Computed values

ordered Cs0.5K0.5Br [R-3m, #166], neutral vacancy on the K sublattice, 28-atom cell, chemical potentials of the pure elements / PBE+D3 / energy of formation 5.6 eV
ordered Hf0.5Zr0.5GeO4 [I-4, #82], neutral vacancy on the Ge sublattice (site 1 of 2), 24-atom cell, chemical potentials of the pure elements / BLYP (remark: doubtful: it includes the strain energy of another functional's geometry) / energy of formation 10.0 eV
Th2N2Se [I4/mmm, #139], neutral vacancy on the Se sublattice, 25-atom cell, chemical potentials of the pure elements / PBEsol / energy of formation 4.3 eV
Ag2Al5 [R-3m], neutral N interstitial, 28-atom cell, Ag-rich / PBE (remark: doubtful: it includes the strain energy of another functional's geometry) / energy of formation -0.7 eV
AuSb2 [Pa-3], neutral Au vacancy, 24-atom cell, Au-rich / PBE (remark: doubtful) / energy of formation 1.3 eV
Ca3PI3 [I4132, #214], neutral interstitial Cu, 28-atom cell, chemical potentials of the pure elements / rVV10 (remark: doubtful: it includes the strain energy of another functional's geometry) / energy of formation 2.1 eV
ordered PbS0.5Se0.5 [P4/mmm, #123], neutral vacancy on the S sublattice, 32-atom cell, chemical potentials of the pure elements / PBEsol / energy of formation 2.1 eV
zinc monosulfide [R3m, #160], neutral vacancy on the S sublattice (site 4 of 4), 32-atom host supercell, Zn-rich regime / PET-OMat-S (machine-learned potential) / energy of formation 2.0 eV
TaW3GeSi7 [Cm, #8], neutral vacancy on the Si sublattice (site 6 of 7), 36-atom cell, chemical potentials of the pure elements / SevenNet-l3i5 (machine-learned potential) / energy of formation 1.5 eV
ordered MoS1.5Te0.5 [P3m1, #156], neutral S self-interstitial, 24-atom cell, chemical potentials of the pure elements / r2SCAN (remark: doubtful: it includes the strain energy of another functional's geometry) / energy of formation 1.8 eV
HfZr2N3 (hafnium zirconium nitride) [P-3m1, #164], neutral vacancy on the N sublattice (next to 6 Zr), 24-atom cell, chemical potentials of the pure elements / PBEsol (remark: doubtful) / energy of formation 3.4 eV
HfSnSi2O8 [I-4m2, #119], neutral Sn antisite on the Si site (site 2 of 2), 36-atom cell, chemical potentials of the pure elements / RPBE (remark: doubtful: it includes the strain energy of another functional's geometry) / energy of formation 6.5 eV